Simulation summary

* Cl substituting for Al at the Σ5 (310)[001] symmetric tilt grain boundary in CsCl-type IrAl, one solute atom per 0.85 nm²: r2SCAN meta-GGA (remark: not checked against measurements; the solute relaxes over 1 Å off that site) segregation energy from a substitutional site in bulk IrAl (negative if bound) (most stable site) -2.81 eV